Computed values

SrTbZn2Ga2 (P-3m1) / HISS / cell volume per atom: 23 Å³ per atom